First-principles data

Crystal; Symmetry; System; Functional; Remark; Result
Ti3AlC2; P63/mmc; (10-11) surface; DFT (r2SCAN); -; surface formation energy 2.31 J m⁻²
trirutile ZnSb2O6; -; -; hybrid DFT (HSE06); without LO-TO splitting; highest optical phonon frequency at Γ 815 1/cm